Calculated properties

| Compound | Space group | Theory | Result |
|---|---|---|---|
| Cs2FeVS4 | Fddd | r2SCAN+rVV10 | electrons per atom (filled shells, S 3p) 4.8; band centre from the valence band top (filled shells, S 3p) -2.83 eV |
| Sr₃ZnAl | Cmcm | r2SCAN+rVV10 | electrons per atom (filled shells, Zn 3d) 10; band centre from the Fermi level (filled shells, Zn 3d) -7.20 eV; electrons per atom (filled shells, Al 3p) 3.4; band centre from the Fermi level (filled shells, Al 3p) -0.93 eV |
| rhombohedral pyrochlore La₃Zn₂Sb₃O₁₄ | - | r2SCAN meta-GGA | electrons per atom (filled shells, Sb 5s) 0.7; band centre from the valence band top (filled shells, Sb 5s) -7.95 eV; electrons per atom (filled shells, Sb 5p) 1.1; band centre from the valence band top (filled shells, Sb 5p) -4.60 eV; electrons per atom (filled shells, O 2p) 5.0; band centre from the valence band top (filled shells, O 2p) -2.19 eV |
| Tl₅SbO₅ | Cmc2₁ | r2SCAN meta-GGA | electrons per atom (filled shells, Sb 5p) 1.1; band centre from the valence band top (filled shells, Sb 5p) -4.66 eV; electrons per atom (filled shells, O 2p) 5.0; band centre from the valence band top (filled shells, O 2p) -2.61 eV |
| Au5Zn2 | Ibam | r2SCAN meta-GGA | electrons per atom (filled shells, Au 5d) 9.8; band centre from the Fermi level (filled shells, Au 5d) -4.65 eV; electrons per atom (filled shells, Zn 3d) 10; band centre from the Fermi level (filled shells, Zn 3d) -7.74 eV |
| C₁₆H₁₄Cl₂CuN₄S₂ | P2₁/c | r2SCAN+rVV10 | electrons per atom (filled shells, H 1s) 0.7; band centre from the valence band top (filled shells, H 1s) -5.99 eV; electrons per atom (filled shells, S 3p) 3.8; band centre from the valence band top (filled shells, S 3p) -3.09 eV; electrons per atom (filled shells, Cl 3p) 5.6; band centre from the valence band top (filled shells, Cl 3p) -1.81 eV |
| NpBe₁₃ | Fm-3c | r2SCAN meta-GGA | electrons per atom (filled shells, Np 6d) 2.5; band centre from the Fermi level (filled shells, Np 6d) -2.76 eV; electrons per atom (filled shells, Np 5f) 3.9; band centre from the Fermi level (filled shells, Np 5f) -0.78 eV |
| Na₂CaNiF₆ | P2₁/c | r2SCAN+U | electrons per atom (filled shells, Ni 3d) 8.1; band centre from the valence band top (filled shells, Ni 3d) -1.35 eV; electrons per atom (filled shells, F 2p) 5.8; band centre from the valence band top (filled shells, F 2p) -2.51 eV |
| C₂₈H₂₂Cl₂N₂ | P-1 | r2SCAN+rVV10 | electrons per atom (filled shells, C 2p) 2.7; band centre from the valence band top (filled shells, C 2p) -5.46 eV; electrons per atom (filled shells, H 1s) 0.6; band centre from the valence band top (filled shells, H 1s) -6.59 eV; electrons per atom (filled shells, N 2p) 3.0; band centre from the valence band top (filled shells, N 2p) -7.02 eV |
| NH₄AsO₂ | P2₁/c | r2SCAN+rVV10 | electrons per atom (filled shells, N 2p) 4.3; band centre from the valence band top (filled shells, N 2p) -7.57 eV; electrons per atom (filled shells, H 1s) 0.5; band centre from the valence band top (filled shells, H 1s) -7.75 eV; electrons per atom (filled shells, As 4s) 1.3; band centre from the valence band top (filled shells, As 4s) -6.99 eV |
| Th2AlH4 | I4/mcm | r2SCAN meta-GGA | electrons per atom (filled shells, H 1s) 1.0; band centre from the Fermi level (filled shells, H 1s) -5.06 eV |
| ScZr₂Ga | P4/mmm | r2SCAN meta-GGA | electrons per atom (filled shells, Sc 3d) 1.8; band centre from the Fermi level (filled shells, Sc 3d) -1.34 eV; electrons per atom (filled shells, Zr 4d) 3.2; band centre from the Fermi level (filled shells, Zr 4d) -1.42 eV; electrons per atom (filled shells, Ga 4s) 1.2; band centre from the Fermi level (filled shells, Ga 4s) -6.71 eV |